Simulation summary

Calculations on Cl substituting for S in Zr2S (space group P-3m1) (1 in 9) with DFT (PBEsol) yield a DOS within ~0.4 eV of EF of 0.552 states/eV per atom.

With r2SCAN meta-GGA, we obtain for HfTe (space group P6̄m2, No. 187) a DOS within ~0.2 eV of EF of 0.112 states/eV per atom.

Calculations on a neutral nickel vacancy defect (8-fold site) in Ni₂Zn₃Sn₂ (space group P6₃/mmc, No. 194) (42-site supercell) with r2SCAN meta-GGA yield a mean outward relaxation of the nearest neighbours around the defect of -0.033 Å and a maximum host-atom displacement of 0.036 Å.

Calculations on the (311) surface of Ni3Si (space group Pm-3m) (6.3 Å film) with HSE06 hybrid DFT (remark: doubtful: it includes the strain energy of another functional's geometry) yield a specific surface energy of 2.31 J/m2.

With DFT (PBEsol), we obtain for gallium substituting for gold (11-fold site) in CoAu₂In₂ (space group P3m1, No. 156) (substituted fraction x = 1/12) (remark: doubtful) a spin polarisation of the electronic states near the Fermi level of -44.18 % and a total spin moment per cell of 5.973 μ_B.

With r2SCAN meta-GGA, we obtain for La2AuP2O (space group C2/m) a calculated Eg of 0.00 eV.

With DFT (PBEsol), we obtain for zinc substituting for rhodium in RuRhCo (space group P3m1, No. 156) (substituted fraction x = 1/9) (remark: doubtful) a total spin moment per cell of 13.97 μ_B.

With r2SCAN meta-GGA, we obtain for Al₂MoW₄ (space group R3̄m, No. 166) a DOS within ~0.4 eV of EF of 0.666 states/eV per atom and a mixing enthalpy with respect to R3̄m Al₂W₅ and R3̄m Al₂Mo₅ of -27.45 meV/atom.

Calculations on a neutral N vacancy (next to 4 Nb and 2 Ta) in Ta2NbCN2 (space group Cm) (36-atom cell, from the pure elements) with DFT (PBEsol) yield a defect formation enthalpy ΔHf of 4.15 eV.

With MS-PBEl, we obtain for Ti₃B₄ (space group Immm, No. 71) a DOS within ~0.2 eV of EF of 0.316 states/eV per atom.

With AM05, we obtain for a (112̄0) slab of Pt₃Cu (space group R3̄m, No. 166) (8.2 Å thick layer) a vacuum work function of 5.04 eV.

Calculations on the (001) surface of NbNiB2 (space group Pnma) (12.2 Å film) with r²SCAN+rVV10 yield a vacuum work function of 4.80 eV.